- a-Ge₂₈S₇₂ (at.%): r2SCAN with HSE06's shift (remark: a learned potential made the glass) refractive index (1550 nm) 2.013
- a-(Ta₂O₅)₀.₆₁₃(TiO₂)₀.₂₂₆(SiO₂)₀.₁₆₁: r2SCAN with HSE06's shift (remark: a learned potential made the glass) calculated Tauc gap 4.53 eV, refractive index (633 nm) 2.099
- a-(SnO₂)₀.₆₆₃(Ga₂O₃)₀.₁₃₅(In₂O₃)₀.₀₉₂(ZnO)₀.₁₁: r²SCAN (remark: a learned potential made the glass) DC dielectric constant 16.0
- a-(HfO₂)₀.₅₄₃(GeO₂)₀.₂₉₃(Nb₂O₅)₀.₀₈₇(SiO₂)₀.₀₇₆: r2SCAN with HSE06's shift (remark: a learned potential made the glass) calculated Tauc gap 4.62 eV, refractive index (633 nm) 1.975
- a-(SiO₂)₀.₇₅₉(SrO)₀.₁₇₁(Y₂O₃)₀.₀₇: r²SCAN (remark: a learned potential made the glass) DC dielectric constant 6.91
- a-(SnO₂)₀.₆₅₆(GeO₂)₀.₂₆₉(In₂O₃)₀.₀₇₅: r2SCAN+rVV10 (remark: a learned potential made the glass) mass density 6.249 g/cm^3, Young's modulus 117 GPa, avg. CN of cations 5.61, avg. bond length 2.031 angstrom, ΔE_f -1.74 eV per atom
- amorphous Si70Al30 oxynitride with 30% N: r2SCAN+rVV10 (remark: a learned potential made the glass) mass density 2.748 g/cm^3, Young's modulus 136 GPa, avg. CN of cations 4.08, avg. bond length 1.713 angstrom, ΔE_f -2.37 eV per atom
- a-(TiO₂)₀.₄₅₁(Al₂O₃)₀.₂₂(HfO₂)₀.₃₂₉: r2SCAN+rVV10 (remark: a learned potential made the glass) mass density 5.440 g/cm^3, Young's modulus 145 GPa, avg. CN of cations 5.52, avg. bond length 1.959 angstrom, ΔE_f -3.39 eV per atom
- a-Zr₀.₉La₀.₁O₀.₉₉₅N₀.₆₃₆: r²SCAN (remark: a learned potential made the glass) DC dielectric constant 28.4
- amorphous Ca42Si33Al25 oxide: r2SCAN with HSE06's shift (remark: a learned potential made the glass) calculated Tauc gap 6.12 eV, refractive index (633 nm) 1.645
- a-C₄₇Si₄₆H₇ (ρ = 2.418 g/cm³): r²SCAN (remark: a learned potential made the glass) DC dielectric constant 11.7
- a-(HfO₂)₀.₆₅₂(Y₂O₃)₀.₀₈₇(ZrO₂)₀.₁₇₄(MgO)₀.₀₈₇: r2SCAN+rVV10 (remark: a learned potential made the glass) mass density 7.881 g/cm^3, Young's modulus 137 GPa, avg. CN of cations 6.32, avg. bond length 2.140 angstrom, ΔE_f -3.70 eV per atom
- a-Ge₂₃Sb₃₈Se₃₉ (at.%): r2SCAN with HSE06's shift (remark: a learned potential made the glass) refractive index (1550 nm) 4.324
- a-(HfO₂)₀.₇₅₇(Al₂O₃)₀.₁₈₃(TiO₂)₀.₀₅₉: r2SCAN with HSE06's shift (remark: a learned potential made the glass) calculated Tauc gap 4.63 eV, refractive index (633 nm) 2.003
- amorphous Co65B26Hf9: r²SCAN (remark: a learned potential made the glass) mass density 9.258 g/cm^3, mean coordination number 11.8, avg. bond length 2.429 angstrom, ΔE_f -0.0924 eV per atom
- a-(ZrO₂)₀.₈₃₃(HfO₂)₀.₁₂₅(Ta₂O₅)₀.₀₄₂: r²SCAN (remark: a learned potential made the glass) DC dielectric constant 23.3